{"formula": "Cu9O10(1 0 0) surface", "sg": "P21/c, #14", "xc": "r2SCAN+U+rVV10", "surface energy σ [J/m2]": 1.3}
{"formula": "MgO6Sr2Te(1 0 1) surface", "sg": "C2/m, #12", "xc": "DFT (r2SCAN)", "surface energy σ [J/m2]": 1.4}
{"formula": "GeSiB5", "sg": "P21/c", "case": "(10-1) surface", "xc": "DFT (r2SCAN)", "surface energy σ [J/m2]": 2.2}
{"formula": "Ge4IrNi3(0 1 1) surface", "sg": "Pm, #6", "case": "spin polarization neglected", "xc": "r2SCAN+rVV10", "surface energy σ [J/m2]": 1.7}
{"formula": "SrCaS2", "sg": "P4/mmm", "case": "(110) surface", "xc": "r2SCAN+rVV10", "surface energy σ [J/m2]": 0.6}
{"formula": "ScMgCu4", "sg": "F-43m", "case": "(110) surface", "xc": "DFT (r2SCAN)", "surface energy σ [J/m2]": 1.6}
{"formula": "B2 RhAl", "sg": "Pm-3m", "case": "(221) surface", "xc": "DFT (r2SCAN)", "surface energy σ [J/m2]": 2.3}
{"formula": "Ir3Pt7Ge2", "sg": "P3m1", "case": "(10-10) surface", "xc": "r2SCAN+rVV10", "surface energy σ [J/m2]": 1.9}